Calculated properties

monoclinic In₄N₂PSb (Cm) by r2SCAN → shortest Sb nearest-neighbour distance 2.705 Å, maximum first-shell bond length around antimony 2.818 Å
monoclinic BiSb₃Te₆ (Pm) by PBE+D3(BJ) → shortest Sb nearest-neighbour distance 2.975 Å, maximum first-shell bond length around antimony 3.204 Å
GaAlSb2 (Cm) by r2SCAN → shortest Sb nearest-neighbour distance 2.786 Å, maximum first-shell bond length around antimony 3.487 Å
monoclinic K₂SbNbO₆ (Pm) by r2SCAN → shortest Sb nearest-neighbour distance 1.977 Å, maximum first-shell bond length around antimony 2.000 Å
monoclinic ordered Sn₀.₅Ge₀.₅Sb₂Te₄ (C2/m) by rev-vdW-DF2 → shortest Sb nearest-neighbour distance 3.016 Å, maximum first-shell bond length around antimony 3.239 Å